DFT results

In₃GaAl₃N₇ (R3m), neutral In vacancy (V_In) (site 3 of 3), 42-atom cell, from the pure elements by PET-OMat-S (machine-learned potential) => formation energy 5.50 eV
cubic MgO₂, Hf substitutional on Mg (Hf_Mg), 1 in 8 by r²SCAN => mean distance from the doped site to its 6 nearest neighbours 2.136 Å, change in volume per atom 3.362 %